First-principles data

We ran r²SCANh+SOC on Sc₄TlIn₃Se₈ [R3̄m] and found that its energy of mixing from ScInSe2 and ScTlSe2 in the R-3m structure is 0.399 meV/atom.